When Ta substituting for Zr in Zr3Zn3N [Fd-3m] (1 in 12) is calculated with AM05 (remark: doubtful: it includes the strain energy of another functional's geometry), the substitutional energy is 0.81 eV.
When Ga substituting for Al in InAlB4N6 [P3m1] (1 in 4) is calculated with r2SCAN+rVV10, the substitutional energy is 2.07 eV.
We ran rVV10 on F replacing O (FO) (2-fold site) in ZnP₂O₄H₄ [Pmma] (1 in 16) and found that its substitutional energy is 2.07 eV.
We ran PBEsol+D3(BJ) on Mg replacing Na (MgNa) in NaSeAsS [Cc] (1 in 8) (remark: doubtful: it includes the strain energy of another functional's geometry) and found that its substitutional energy is -0.84 eV.
We ran HSE06 on Ga substituting for Cd in KCdCl3 [Imma] (1 in 6) and found that its substitutional energy is 1.39 eV.
We ran MACE-MPA-0 (machine-learned potential) on Pd replacing Cu (PdCu) (14-fold site) in Ir₃CoCu₂Al₆ [Pmm2] (1 in 8) and found that its substitutional energy is -1.20 eV.
When Mg replacing In (MgIn) (site 1 of 2) in Ca₂In₃ [Fdd2] (1 in 18) is calculated with PET-MAD-S 1.6 (machine-learned potential), the substitutional energy is 0.54 eV.
We ran PET-MAD-S 1.6+D3(BJ) (machine-learned potential) on In replacing Al (InAl) in Ga₅AlSb₆ [Pmm2] (1 in 4) and found that its substitutional energy is 0.12 eV.
When Te replacing Cl (TeCl) in Sr₂CuO₂Cl₂ [I4/mmm] (1 in 10) is calculated with PBEsol, the substitutional energy is 3.67 eV.
We ran r2SCAN+SOC on Pd substituting for Ru in RuSn2 [I4/mcm] (1 in 8) (remark: doubtful: it includes the strain energy of another functional's geometry) and found that its substitutional energy is -0.88 eV.
When Sb replacing Ge (SbGe) in Zr₅Ge₃ [P6₃/mcm] (1 in 12) is calculated with r2SCAN, the substitutional energy is 0.35 eV.
When Sn substituting for Al in ZrCu4Al [F-43m] (1 in 4) is calculated with r2SCAN+SOC, the substitutional energy is 0.81 eV.
When Ta replacing Al (TaAl) in NiAs-type AlAs [P6₃/mmc] (1 in 18) is calculated with OFR2 (remark: doubtful: it includes the strain energy of another functional's geometry), the substitutional energy is 0.36 eV.
We ran r2SCAN+D3(BJ)-ATM on Br replacing Se (BrSe) (next to 1 Hf and 2 Sn) in Hf₂ZrSn₂Se₁₀ [P1̄] (1 in 20) (remark: doubtful: it includes the strain energy of another functional's geometry) and found that its substitutional energy is -0.93 eV.
When As replacing Sn (AsSn) in Cu₄ZnSn [F4̄3m] (1 in 4) is calculated with r2SCAN+rVV10 (remark: doubtful), the substitutional energy is 0.67 eV.
When Fe replacing Zr (FeZr) in ZrS [P4/nmm] (1 in 16) is calculated with SCAN+rVV10 (remark: doubtful: it includes the strain energy of another functional's geometry), the substitutional energy is 2.00 eV.